First-principles data

r2SCAN+rVV10 predicts that GaAl4N5(301) [P2_1] has an E_surf of 2.62 J m⁻².
PBEsol gives NaCl-type scandium(II) oxide a shear modulus μ of 110 GPa and an elastic modulus of 278 GPa.
r2SCAN+U+rVV10 predicts that Cu3O2(O2) [P-1] has a volume of 9.9 A^3/atom.
r2SCAN+rVV10 gives Hg3CdZn4Se8 [P-4] a mass per unit volume of 6.58 g/cm³, a ΔE vs. competing phases of 14 meV per atom and a cohesive energy E_c of 2.58 eV atom⁻¹.